| Formula | Space group | Case | experiment | Method | Theoretical energy band gap [eV] |
|---|---|---|---|---|---|
| SnO | Pmn21 | +1.8% shear strain between [001] and [100] | unstrained SnO (P4/nmm): band gap 0.7 eV | rev-vdW-DF2 | 1.53 |